| compound | symmetry | system | theory | remark | result |
|---|---|---|---|---|---|
| tetragonal TiNiCo5 | P4/mmm | - | EAM (force field) | doubtful: it relaxed to a cell whose proportions differ from the given one's by over 8% | wavenumber of the lowest-lying optical phonon at the Brillouin zone centre (negative if imaginary) 112.2 cm-1 |
| Na2LiRhH6 | P-3m1 | -1.6% biaxial strain in the (0001) plane | hybrid DFT (HSE06) | - | wavenumber of the lowest-lying optical phonon at the Brillouin zone centre (negative if imaginary) 137.4 cm-1 |
| monoclinic CaClI | C2/m | -3% [001] uniaxial strain | SevenNet-l3i5+D3(BJ) (machine-learned potential) | - | wavenumber of the lowest-lying optical phonon at the Brillouin zone centre (negative if imaginary) 37.19 cm-1 |
| orthorhombic Rb4Li2BiSb | Amm2 | - | hybrid DFT (HSE06) | - | wavenumber of the lowest-lying optical phonon at the Brillouin zone centre (negative if imaginary) 41.57 cm-1 |
| tetradymite-type Sb2SeTe2 | - | - | r²SCAN+D3(BJ) | - | wavenumber of the lowest-lying optical phonon at the Brillouin zone centre (negative if imaginary) 44.75 cm-1 |
| orthorhombic Li2PdF3Cl | Amm2 | - | DFT (r2SCAN) | - | wavenumber of the lowest-lying optical phonon at the Brillouin zone centre (negative if imaginary) -101.6 cm-1 |
| tetragonal V3Se2 | I4/mmm | - | HSE06+D3(BJ) | - | wavenumber of the lowest-lying optical phonon at the Brillouin zone centre (negative if imaginary) 69.45 cm-1 |
| B19 VPt | - | +1.6% [010] uniaxial strain | MEAM (force field) | - | wavenumber of the lowest-lying optical phonon at the Brillouin zone centre (negative if imaginary) 81.27 cm-1 |
| CuAl3As2Te2 | P-4m2 | on the lattice of CuGa3As2Te2 | DFT (PBEsol) | - | wavenumber of the lowest-lying optical phonon at the Brillouin zone centre (negative if imaginary) 49.35 cm-1 |
| 3R-NbS2 | - | biaxial ε∥ = -0.5%, (0001) plane | GFN1-xTB (tight binding) | doubtful: it relaxed to a cell whose proportions differ from the given one's by over 8% | wavenumber of the lowest-lying optical phonon at the Brillouin zone centre (negative if imaginary) 155.7 cm-1 |
| Ti2PdFeZn2In2 | P-4m2 | - | PET-OMat-S (machine-learned potential) | - | wavenumber of the lowest-lying optical phonon at the Brillouin zone centre (negative if imaginary) 33.12 cm-1 |
| monoclinic BeCdHgS3 | Cm | - | DFT (PBEsol) | - | wavenumber of the lowest-lying optical phonon at the Brillouin zone centre (negative if imaginary) 37.51 cm-1 |
| monoclinic Co3Ni2 | C2/m | - | DFT (r2SCAN) | - | wavenumber of the lowest-lying optical phonon at the Brillouin zone centre (negative if imaginary) 186.4 cm-1 |
| Sr2CdSe3 | Immm | - | DFT (r2SCAN) | - | wavenumber of the lowest-lying optical phonon at the Brillouin zone centre (negative if imaginary) -56.90 cm-1; orientationally averaged electronic relative permittivity εr,∞ 5.984; n_avg (long-wavelength limit, mean over directions) 2.446 |
| CuMoO4-III | P-1 | -1.5% biaxial strain in the (010) plane | PET-OMat-S (machine-learned potential) | not the ground state | wavenumber of the lowest-lying optical phonon at the Brillouin zone centre (negative if imaginary) 96.28 cm-1 |
| orthorhombic W5Cu | Cmmm | - | DFT (PBEsol) | - | wavenumber of the lowest-lying optical phonon at the Brillouin zone centre (negative if imaginary) 73.91 cm-1 |
| Ag2HfWO6 | R-3 | on the lattice of Na2HfWO6 | DFT (PBEsol) | - | wavenumber of the lowest-lying optical phonon at the Brillouin zone centre (negative if imaginary) 67.58 cm-1; orientationally averaged electronic relative permittivity εr,∞ 7.324; n_avg (long-wavelength limit, mean over directions) 2.706; signed birefringence (nε − nω) -0.038 |
| tetragonal ordered Zn0.5Cd0.5O | P4/mmm | - | hybrid DFT (HSE06) | - | wavenumber of the lowest-lying optical phonon at the Brillouin zone centre (negative if imaginary) -106.9 cm-1 |
| MnNi3S4 | P-43m | -2.25% biaxial strain in the (110) plane | DFT (PBEsol) | - | wavenumber of the lowest-lying optical phonon at the Brillouin zone centre (negative if imaginary) 116.2 cm-1 |
| Sc2Mn2Al | Immm | - | MACE-MPA-0 (machine-learned potential) | - | wavenumber of the lowest-lying optical phonon at the Brillouin zone centre (negative if imaginary) 106.2 cm-1 |
| AgCuCdSiSe4 | I-4 | - | DFT (r2SCAN) | - | wavenumber of the lowest-lying optical phonon at the Brillouin zone centre (negative if imaginary) 34.90 cm-1 |
| monoclinic Sc6As2PSe3 | C2/m | +2.4% [100] uniaxial strain | DFT (r2SCAN) | - | wavenumber of the lowest-lying optical phonon at the Brillouin zone centre (negative if imaginary) 99.14 cm-1 |
| Ba2BiTaO6 | C2/m | +2% uniaxial strain along [001] | DFT (r2SCAN) | - | wavenumber of the lowest-lying optical phonon at the Brillouin zone centre (negative if imaginary) 52.70 cm-1; orientationally averaged electronic relative permittivity εr,∞ 5.160; n_avg (long-wavelength limit, mean over directions) 2.272 |
| monoclinic Gd3RbNa2S6 | C2/m | - | SevenNet-l3i5 (machine-learned potential) | - | wavenumber of the lowest-lying optical phonon at the Brillouin zone centre (negative if imaginary) 67.81 cm-1 |